First-principles data

* monoclinic ordered Si<sub>0.5</sub>Ge<sub>8.5</sub>C [Pm], far pair: DFT-r2SCAN N(E) within ~0.4 eV of E<sub>F</sub> 0.069 states/eV per atom, pair interaction energy (negative = attractive) 0.003 eV
* orthorhombic Ag3 Cu4 Pt1 [Pmm2]: DFT (LDA) N(E) within ~0.4 eV of E<sub>F</sub> 0.276 states/eV per atom
* monoclinic Ge5 S6 [C2/m]: DFT-HSE06 N(E) within ~0.4 eV of E<sub>F</sub> 0.272 states/eV per atom
* orthorhombic GeTe (germanium telluride) [Fmmm]: optB88-vdW N(E) within ~0.4 eV of E<sub>F</sub> 0.279 states/eV per atom
* SrCaAg2 [Pmma]: HISS N(E) within ~0.4 eV of E<sub>F</sub> 0.462 states/eV per atom
* orthorhombic In3 Ir1 [Pnma]: vdW-DF-C09 N(E) within ~0.4 eV of E<sub>F</sub> 0.388 states/eV per atom
* rhombohedral Hf3 In1 Rh4 [R-3m], neutral hafnium-on-rhodium antisite (8-fold site), 32-atom cell: HSE12 N(E) within ~0.4 eV of E<sub>F</sub> 0.458 states/eV per atom
* tetragonal Ni6 Si1 V1 [P4/mmm], platinum-for-nickel substitution (next to 8 Ni and 4 Si), 4.17% Pt: WC (remark: doubtful: the average over energy may be far from the value at the Fermi level itself, and can even change the other way) N(E) within ~0.4 eV of E<sub>F</sub> 0.841 states/eV per atom
* cubic As1 Fe3 [Pm-3n], silicon-for-arsenic substitution, 1 in 8: SCAN+rVV10 N(E) within ~0.4 eV of E<sub>F</sub> 0.491 states/eV per atom, spin polarisation in the vicinity of the Fermi level -51.06 %, maximum local spin moment 2.560 μB
* hexagonal Hf1 N3 Ti1 Zr1 [P-6m2], tantalum-for-hafnium substitution (site 1 of 2), 1 in 8: BEEF-vdW N(E) within ~0.4 eV of E<sub>F</sub> 0.324 states/eV per atom
* Sc2ZrS [C2/m]: r2SCAN+D3(BJ) N(E) within ~0.4 eV of E<sub>F</sub> 0.917 states/eV per atom
* monoclinic Au8 In3 [C2/m], neutral interstitial neon atom, 33-atom cell: DFT-PBEsol N(E) within ~0.4 eV of E<sub>F</sub> 0.269 states/eV per atom
* trigonal Cu1 In1 Y1 [P31m], gold-for-copper substitution (next to 3 In and 6 Y), 1 in 9: DFT-PBEsol N(E) within ~0.4 eV of E<sub>F</sub> 0.458 states/eV per atom
* orthorhombic Al2 Sn1 Zr5 [Fmmm], titanium-for-zirconium substitution (14-fold site), 1 in 20: DFT-HSE06 (remark: doubtful: this method may have relaxed the cell to another structure than the given one) N(E) within ~0.4 eV of E<sub>F</sub> 0.760 states/eV per atom
* tetragonal Ga2 Sb1 Y1 [P4/mmm], neutral yttrium-on-antimony antisite, 32-atom cell: DFT-r2SCAN N(E) within ~0.4 eV of E<sub>F</sub> 0.411 states/eV per atom
* MoIr6Rh [P-6m2], neutral Ir vacancy (site 1 of 2), 24-atom cell: DFT-HSE06 N(E) within ~0.4 eV of E<sub>F</sub> 0.729 states/eV per atom
* tetragonal Al1 Co1 Cu6 [P4/mmm], neutral cobalt-site vacancy, 32-atom cell: HISS N(E) within ~0.4 eV of E<sub>F</sub> 0.234 states/eV per atom, spin polarisation in the vicinity of the Fermi level -0.13 %, maximum local spin moment 1.981 μB
* LiAlCu6 [P4/mmm]: LDA (VWN) N(E) within ~0.4 eV of E<sub>F</sub> 0.298 states/eV per atom
* trigonal Au2 Pt3 [P-3m1], silver-for-gold substitution, 1 in 14: r2SCAN+SOC N(E) within ~0.4 eV of E<sub>F</sub> 0.815 states/eV per atom
* Ge14Sb2Se19 [P1], middle pair: BEEF-vdW N(E) within ~0.4 eV of E<sub>F</sub> 0.439 states/eV per atom
* hexagonal Cr6 Ge6 Nb1 [P6/mmm]: SCAN N(E) within ~0.4 eV of E<sub>F</sub> 0.824 states/eV per atom
* trigonal Hf2 N4 Ti3 [P-3m1]: r2SCAN+D3(BJ) N(E) within ~0.4 eV of E<sub>F</sub> 0.435 states/eV per atom
* triclinic C6 Nb4 Ta1 Ti1 [P1], neutral carbon-site vacancy (next to 4 Nb and 2 Ti), 36-atom cell: DFT-r2SCAN N(E) within ~0.4 eV of E<sub>F</sub> 0.323 states/eV per atom
* CsCl-type ruthenium aluminide, palladium-for-ruthenium substitution, 1 in 16: DFT-PBEsol N(E) within ~0.4 eV of E<sub>F</sub> 0.720 states/eV per atom